Formula  Symmetry  Case  Method  Remark  Result
ordered Ga0.6Al0.4P0.2As0.8  R3m, rhombohedral  -2.4% uniaxial strain along [11-20]  rMGGAC  -  calculated band gap 1.9 eV
Al2TeSe4  I4/m, tetragonal  at 1 GPa  LDA+SOC  -  calculated smallest direct gap 1.616 eV
Y3Ru2Cd  P4/mmm  on the lattice of Y3Ru2In  DFT-LDA  -  density of states within about 0.2 eV of the Fermi level 0.662 states/eV per atom
Ag2AuTlTiO4  P-42m, tetragonal  -  DFT (r2SCAN)  without LO-TO splitting  top optical phonon 618 cm⁻¹
Sr2AlBiO6  I4/m, tetragonal  -  DFT (PBEsol)  without LO-TO splitting  top optical phonon 703 cm⁻¹
MgIn2HfO6  R3, rhombohedral  -4.5% uniaxial strain along [11-20]  DFT (r2SCAN)  -  lowest optical phonon at the zone centre (negative if imaginary) 121.9 cm⁻¹
AuAgBr6  P312, trigonal  -  hybrid DFT (HSE06)  doubtful: it includes the strain energy of another functional's geometry  energy of formation -0.1 eV per atom
InAl3N3As  Pm  -  DFT (PBEsol)  -  density of states within about 0.2 eV of the Fermi level 0.079 states/eV per atom; shear modulus (Hill average) 59.14 GPa; Young's modulus (Hill average) 154.4 GPa; Poisson's ratio (Hill average) 0.305; Vickers hardness (empirical estimate) 8.929 GPa; longitudinal speed of sound in a polycrystal 6.778 km/s